Computed values

r2SCAN with HSE06 band edges gives a-HfO2 with a crystalline Ti3W metal gate, interfacial oxygen 2 nm⁻² (remark: a learned potential made the glass; doubtful) a hole Schottky barrier of 4.245 eV.

As measured, the interface of GaN with SiO2 has a valence band offset of 3.2 eV (GaN's edge is the higher, PEALD SiO2, XPS). r2SCAN with dielectric-dependent hybrid r2SCAN band edges predicts that a-SiO2 on top of GaN(0001) (remark: a learned potential made the glass; doubtful; this method missed its lab check) has a VBO (GaN relative to SiO2) of 2.14 eV.

r2SCAN with hybrid band edges predicts that a-B0.7Ba0.3O1.35 on top of GaN (remark: a learned potential made the glass) has a VBO (GaN relative to B0.7Ba0.3O1.35) of 1.639 eV.

r2SCAN with HSE06 band edges predicts that a-ZrO2 with a Nb3Ba metal gate (remark: a learned potential made the glass; doubtful) has a hole Schottky barrier of 4.354 eV.

r2SCAN with HSE06 band edges predicts that crystalline OsRu on amorphous HfO2 with 4.5 O/nm² between them (remark: a learned potential made the glass; doubtful) has a hole Schottky barrier of 2.718 eV.

r2SCAN with HSE06 band edges gives a-HfO2 with a W3Al metal gate (remark: a learned potential made the glass; doubtful) a hole Schottky barrier of 4.213 eV.

r2SCAN with HSE06 band edges predicts that W3Tl on amorphous SiO2 (remark: a learned potential made the glass; doubtful) has a hole Schottky barrier of 5.133 eV.

r2SCAN with HSE06 band edges gives a-ZrO2 with a crystalline VAlN2 metal gate, interfacial oxygen 2 nm⁻² (remark: a learned potential made the glass; doubtful) a hole Schottky barrier of 3.728 eV.

r2SCAN with HSE06 band edges predicts that a-SiO2 with a W3Pt metal gate (remark: a learned potential made the glass; doubtful) has a hole Schottky barrier of 4.931 eV.

r2SCAN with HSE06 band edges predicts that a-Al2O3 with a La3Cr metal gate (remark: a learned potential made the glass; doubtful) has a hole Schottky barrier of 4.957 eV.

r2SCAN with hybrid band edges predicts that a-Ho0.8Ta0.2O1.7 on top of GaN (remark: a learned potential made the glass; 4f levels left out) has a VBO (GaN relative to Ho0.8Ta0.2O1.7) of 0.933 eV.

r2SCAN with HSE06 band edges predicts that a-HfO2 with a Fe3Ga metal gate (remark: a learned potential made the glass; doubtful) has a hole Schottky barrier of 3.771 eV.